We ran DFT (r2SCAN) on FeCr2SeS3 (space group Imm2, no. 44) and found that its electron DOS mass mde is 6.4 mₑ, its effective density of states in the conduction band at 300 K is 4e+20 cm^-3, its separation between the lowest conduction band and the next one of the same spin is 0.00 eV, its exchange splitting between the conduction band minima of the two spin channels is 0.44 eV, its effective mass of holes is 4.0 mₑ and its mh* (DOS) is 7.0 mₑ.

When Na2LiAsSe4 (space group I-4) is calculated with r2SCAN+rVV10, the electron DOS mass mde is 0.73 mₑ, the effective density of states in the conduction band at 300 K is 1.6e+19 cm^-3, the energy separation to the next conduction band is 2.46 eV, the effective mass of holes is 1.2 mₑ, the mh* (DOS) is 2.0 mₑ and the valence-band effective DOS at 300 K is 7.2e+19 cm^-3.

When CsRbSeF6 (space group P3m1, no. 156) is calculated with DFT (r2SCAN), the electron DOS mass mde is 2.5 mₑ, the effective density of states in the conduction band at 300 K is 9.8e+19 cm^-3, the energy separation to the next conduction band is 0.56 eV, the effective mass of holes is 6.8 mₑ, the mh* (DOS) is 17 mₑ and the valence-band effective DOS at 300 K is 1.7e+21 cm^-3.

We ran DFT (r2SCAN) on NaWSbO6 (space group Imma, no. 74) and found that its electron DOS mass mde is 3.6 mₑ, its effective density of states in the conduction band at 300 K is 1.7e+20 cm^-3, its energy separation to the next conduction band is 0.01 eV, its effective mass of holes is 3.5 mₑ, its mh* (DOS) is 7.0 mₑ and its valence-band effective DOS at 300 K is 4.7e+20 cm^-3.

When Ag2HgSnSe2S2 (space group C2, no. 5) is calculated with r2SCAN+rVV10, the electron DOS mass mde is 0.073 mₑ, the effective density of states in the conduction band at 300 K is 5e+17 cm^-3, the energy separation to the next conduction band is 2.32 eV, the effective mass of holes is 0.89 mₑ, the mh* (DOS) is 1.7 mₑ and the valence-band effective DOS at 300 K is 5.7e+19 cm^-3.

When C17H10Br2F2N6 (space group P21/m) is calculated with r2SCAN+rVV10, the electron DOS mass mde is 8.9 mₑ, the effective density of states in the conduction band at 300 K is 6.6e+20 cm^-3, the energy separation to the next conduction band is 0.00 eV, the effective mass of holes is 1.8 mₑ, the mh* (DOS) is 2.8 mₑ and the valence-band effective DOS at 300 K is 1.2e+20 cm^-3.

We ran r2SCAN+rVV10 on TlBa2BiS5 (space group Cmc2_1, no. 36) and found that its electron DOS mass mde is 0.24 mₑ, its effective density of states in the conduction band at 300 K is 3e+18 cm^-3, its energy separation to the next conduction band is 1.09 eV, its effective mass of holes is 1.0 mₑ, its mh* (DOS) is 1.7 mₑ and its valence-band effective DOS at 300 K is 5.6e+19 cm^-3.

When BaSrSn (space group Pnma, no. 62) is calculated with DFT (r2SCAN), the electron DOS mass mde is 0.51 mₑ, the effective density of states in the conduction band at 300 K is 9.1e+18 cm^-3, the energy separation to the next conduction band is 0.20 eV, the effective mass of holes is 0.44 mₑ, the mh* (DOS) is 0.91 mₑ and the valence-band effective DOS at 300 K is 2.2e+19 cm^-3.